Computed values

When PdNiCs$_{2}$Cl$_{6}$ in P$\bar{6}$m2 is calculated with r2SCAN+U, the magnetic moment is 0.00 μB per atom.
We ran HSEsol on AuCuRb$_{2}$Br$_{6}$ in I4/mmm and found that its magnetic moment is 0.00 μB per atom.
We ran r2SCAN+rVV10 on tetragonal LiYO2 in I41/amd and found that its magnetic moment is 0.00 μB per atom.
When Y$_{2}$CaSrO$_{5}$ in Cmcm is calculated with DFT-PBE, the magnetic moment is 0.00 μB per atom.
We ran r2SCAN+rVV10 on TlBS3 in P21/c and found that its magnetic moment is 0.00 μB per atom.
We ran DFT-r2SCAN on Ga$_{2}$Ca$_{5}$As$_{6}$ in Pbam and found that its magnetic moment is 0.00 μB per atom.
We ran r2SCANh on CuAgSiS$_{3}$ in Cc and found that its magnetic moment is 0.00 μB per atom.
We ran DFT-HSE06 on LuAlO3 in P63/mmc and found that its magnetic moment is 0.00 μB per atom.
When Zn2NBr in I-42d is calculated with r2SCAN+rVV10, the magnetic moment is 0.00 μB per atom.
When AlCsS$_{2}$ in Fddd is calculated with DFT-PBE, the magnetic moment is 0.00 μB per atom.
When ZnBaSbH in P4/nmm is calculated with DFT-PBE, the magnetic moment is 0.00 μB per atom.
We ran r2SCAN+U on Mn$_{3}$Li$_{2}$Rb$_{3}$O$_{8}$ in C2/m (remark: the magnetic order is undecided) and found that its magnetic moment is 0.12 μB per atom.
We ran DFT-r2SCAN on zircon-type PaSiO$_{4}$ and found that its magnetic moment is 0.17 μB per atom.
When Sc2InCl2F5 in I4/mmm is calculated with r2SCAN+rVV10, the magnetic moment is 0.00 μB per atom.
We ran DFT-PBE on Cr$_{2}$Ni$_{3}$F$_{12}$ in R$\bar{3}$ and found that its magnetic moment is 0.00 μB per atom.
When Fe$_{3}$Ca$_{2}$As$_{4}$ in Ibam is calculated with DFT-r2SCAN, the magnetic moment is 0.25 μB per atom.
When NbBF$_{8}$ in Cmcm is calculated with DFT-r2SCAN, the magnetic moment is 0.00 μB per atom.
We ran r2SCAN+rVV10 on Sc$_{6}$YNI$_{12}$ in R$\bar{3}$ and found that its magnetic moment is 0.00 μB per atom.
When Sc3FeC4 in Immm is calculated with DFT-r2SCAN, the magnetic moment is 0.06 μB per atom.
When Fe$_{2}$SrO$_{4}$ in Cmcm is calculated with DFT-r2SCAN, the magnetic moment is 0.00 μB per atom.
We ran DFT-r2SCAN on Li$_{2}$CsAsS$_{4}$ in I$\bar{4}$2m and found that its magnetic moment is 0.00 μB per atom.
When Cs6TeI2 in Fm-3m is calculated with DFT-PBE, the magnetic moment is 0.00 μB per atom.
When NaGe$_{2}$N$_{3}$ in C2/c is calculated with DFT-r2SCAN, the magnetic moment is 0.00 μB per atom.
When TlIO$_{3}$ in R3m is calculated with DFT-PBE, the magnetic moment is 0.00 μB per atom.
When Nb$_{7}$Li$_{7}$O$_{8}$S$_{6}$ in P3 is calculated with DFT-r2SCAN, the magnetic moment is 0.00 μB per atom.
We ran r2SCAN+U on Mo$_{3}$ScBa$_{4}$F$_{20}$ in P$\bar{1}$ (remark: the magnetic order is undecided) and found that its magnetic moment is 0.11 μB per atom.
We ran DFT-PBE on Bi$_{2}$PrCs in R$\bar{3}$m (remark: 4f moments left out) and found that its magnetic moment is 0.00 μB per atom.
We ran r2SCAN+rVV10 on GaMgOBr$_{2}$F in P$\bar{1}$ and found that its magnetic moment is 0.00 μB per atom.
When ZrAg$_{2}$S$_{3}$ in C2/m is calculated with HSEsol, the magnetic moment is 0.00 μB per atom.
We ran r2SCAN+U+rVV10 on K2WNCl5 in I4mm and found that its magnetic moment is 0.00 μB per atom.
We ran DFT-r2SCAN on HgCuO$_{2}$ in I4$_{1}$/a and found that its magnetic moment is 0.00 μB per atom.
We ran HSEsol on RbCs$_{2}$I$_{3}$ in P4/mmm and found that its magnetic moment is 0.00 μB per atom.